First-principles data

Crystal  Case  Method  Remark  Result
gaseous Ir(MeCp)(chd)  chd: 1,3-cyclohexadiene  PBE0-D3(BJ)  -  shortest Ir-C distance from centre to ligand 2.104 Å; max. Ir-C bond length in the coordination sphere of the central Ir 2.251 Å; IAO charge on the central Ir 0.76 e; Q_Bader(Ir), central atom 0.54 e
gaseous IrCp(C2H4)2⁺  doublet, cation of: (cyclopentadienyl)bis(ethylene)iridium  ωB97X-D3(BJ)  -  shortest central atom–ligand distance d(Ir–C) 2.170 Å; center-to-ligand d_max(Ir–C) 2.241 Å; C2H4-Ir-C2H4 angle 94 degrees; smallest C2H4-Ir-Cp angle 129 degrees; largest C2H4-Ir-Cp angle 132 degrees
gaseous Ir(MeCp)(C2H4)2  -  PBE0-D3(BJ)  -  shortest Ir-C distance, centre to ligand 2.100 Å; longest Ir–C coordination distance at the Ir center 2.273 Å; intrinsic atomic orbital charge on the central Ir 0.87 e; net atomic charge of the central iridium atom by Bader partitioning 0.60 e
gaseous IrCp(NCMe)⁺  doublet, cation of: (acetonitrile)(cyclopentadienyl)iridium  ωB97X-D3(BJ)  -  shortest central atom–ligand distance d(Ir–C) 2.115 Å; center-to-ligand d_max(Ir–C) 2.219 Å; d(Ir–N) 2.014 Å; ∠Cp–Ir–N 142 °
gaseous Ir(allyl)⁺  doublet, cation of: (allyl)iridium  ωB97X-D3(BJ)  -  shortest central atom–ligand distance d(Ir–C) 2.069 Å; center-to-ligand d_max(Ir–C) 2.077 Å
gaseous IrCp(CO)(PMe3)  -  PBE0-D3(BJ)  -  shortest Ir-C distance, centre to ligand 1.814 Å; longest Ir–C coordination distance at the Ir center 2.291 Å; coordination bond length Ir-P, central atom to ligand 2.219 Å; intrinsic atomic orbital charge on the central Ir 0.39 e; net atomic charge of the central iridium atom by Bader partitioning 0.22 e
gaseous Ir(allyl)(CO)2⁺  doublet, cation of: (allyl)dicarbonyliridium  ωB97X-D3(BJ)  -  shortest central atom–ligand distance d(Ir–C) 1.972 Å; center-to-ligand d_max(Ir–C) 2.192 Å; C–Ir–C valence angle 98 °; C-Ir-allyl angle 131 degrees
gaseous IrCp(C2H4)(CO)  name: carbonyl(cyclopentadienyl)(ethylene)iridium  ωB97X-D3(BJ)  -  shortest central atom–ligand distance d(Ir–C) 1.835 Å; center-to-ligand d_max(Ir–C) 2.281 Å; C-Ir-C2H4 angle 90 degrees; C–Ir–Cp(centroid) angle 136 °; C2H4-Ir-Cp angle 134 degrees
gaseous IrCp(CO)(OH2)  name: aqua(carbonyl)(cyclopentadienyl)iridium  ωB97X-D3(BJ)  -  shortest central atom–ligand distance d(Ir–C) 1.826 Å; center-to-ligand d_max(Ir–C) 2.306 Å; central atom–ligand distance d(Ir–O) 2.199 Å; C–Ir–Cp(centroid) angle 139 °; ∠C–Ir–O 91 °; ∠Cp–Ir–O 130 °
gaseous Ir(EtCp)⁺  doublet, cation of: (ethylcyclopentadienyl)iridium  ωB97X-D3(BJ)  -  shortest central atom–ligand distance d(Ir–C) 2.105 Å; center-to-ligand d_max(Ir–C) 2.186 Å
gaseous IrCp(C4H6)  name: (butadiene)(cyclopentadienyl)iridium  ωB97X-D3(BJ)  -  shortest central atom–ligand distance d(Ir–C) 2.111 Å; center-to-ligand d_max(Ir–C) 2.259 Å; C4H6-Ir-Cp angle 174 degrees
gaseous Ir(C5Me5)  name: (pentamethylcyclopentadienyl)iridium  ωB97X-D3(BJ)  a ground state's spin is unsure  shortest central atom–ligand distance d(Ir–C) 2.092 Å; center-to-ligand d_max(Ir–C) 2.308 Å
gaseous Ir(C5Me5)(C2H4)⁻  doublet, anion of: (ethylene)(pentamethylcyclopentadienyl)iridium  ωB97X-D3(BJ)  -  shortest central atom–ligand distance d(Ir–C) 2.074 Å; center-to-ligand d_max(Ir–C) 2.252 Å; C2H4-Ir-C5Me5 angle 169 degrees
gaseous Ir(CO)3  name: tricarbonyliridium  ωB97X-D3(BJ)  -  shortest central atom–ligand distance d(Ir–C) 1.863 Å; center-to-ligand d_max(Ir–C) 1.936 Å; smallest ∠(C–Ir–C) 98 °; ∠(C–Ir–C)_max 164 °
gaseous Ir(MeCp)(C4H6)  C4H6: butadiene  PBE0-D3(BJ)  -  shortest Ir-C distance, centre to ligand 2.108 Å; longest Ir–C coordination distance at the Ir center 2.242 Å; intrinsic atomic orbital charge on the central Ir 0.78 e; net atomic charge of the central iridium atom by Bader partitioning 0.56 e
gaseous Ir(MeCp)(cod)  cod: 1,5-cyclooctadiene  PBE0-D3(BJ)  -  shortest Ir-C distance, centre to ligand 2.093 Å; longest Ir–C coordination distance at the Ir center 2.278 Å; intrinsic atomic orbital charge on the central Ir 0.82 e; net atomic charge of the central iridium atom by Bader partitioning 0.56 e